Computed values

barium europium tantalum oxide Ba2EuTaO6 (No. 148)
functional: r²SCAN
Ta quadrupolar coupling constant CQ (absolute value): 35.7 MHz
highest Ta NQR frequency: 7.64 MHz
oxygen electric field gradient (Vzz): 0.73 ×10²¹ V/m²
EFG asymmetry (O): 0.53
O quadrupolar coupling constant CQ (absolute value): 0.452 MHz
highest O NQR frequency: 0.129 MHz

Li2SrNbF8 (I-4)
functional: r2SCAN shifted to the HSE06 gap
refractive index extrapolated to infinite wavelength: 1.52
optical dielectric constant: 2.31
n at 589 nm: 1.53
zero-frequency electronic birefringence Δn(0): 0.018
double refraction for 589 nm light: 0.019
reciprocal dispersive power: 75

nickel silver silicide Ni2AgSi4 (No. 166)
functional: r²SCAN
nickel electric field gradient (Vzz): 2.04 ×10²¹ V/m²
EFG asymmetry (Ni): 0.00
Ni quadrupolar coupling constant CQ (absolute value): 7.99 MHz
highest Ni NQR frequency: 4.00 MHz
silver electric field gradient (Vzz): -10.8 ×10²¹ V/m²
EFG asymmetry (Ag): 0.00

Sc3Au2Zn2 intermetallic (No. 65)
functional: r²SCAN
volume-specific absorption cross-section σ_abs/V of a small sphere in H₂O (400–700 nm): 28 μm²/μm³
volume-specific absorption cross-section σ_abs/V of a small sphere in H₂O (700–1350 nm): 6.0 μm²/μm³